Computed values

| formula | space group | method | formation energy [eV/atom] | expt. |
|---|---|---|---|---|
| simple hexagonal Sn | - | r2SCAN+rVV10 | 0.08 | Sn (gray, Fd-3m): formation enthalpy -2.1 kJ/mol, or -0.0218 eV/atom (298 K, relative to white Sn) |
| LiReO4 | I41/acd | DFT (r2SCAN) | -1.97 | LiReO4 (phase not stated): formation enthalpy -1060.4 kJ/mol (298.15 K) |
| trigonal Ca2Hg3CdO6 | P-3m1, no. 164 | DFT (r2SCAN) | -1.56 | - |
| orthorhombic Ni3Sb5 | Cmc2_1, no. 36 | DFT (r2SCAN) | -0.20 | - |
| triclinic HfTi14Sn4TcO40 | P-1, no. 2 | DFT (r2SCAN) | -2.94 | - |
| monoclinic Ga11AlO18 | Cm, no. 8 | r2SCAN+rVV10 | -2.24 | - |
| rhombohedral Sc2NiBi2 | R3m, no. 160 | HSE06+D3 | -0.87 | - |
| Hf5O9S | P-1 | DFT (r2SCAN) | -3.55 | - |
| tetragonal LiZn2InS4 | I-4, no. 82 | r2SCAN+rVV10 | -1.04 | - |
| rhombohedral ScCuSb | R3m, no. 160 | DFT (r2SCAN) | -0.71 | - |
| TlSc3S5 | P21/m | r2SCAN+rVV10 | -1.94 | - |
| orthorhombic Zr12Sn2TcSiO32 | Fmm2, no. 42 | PBE0 | -3.14 | - |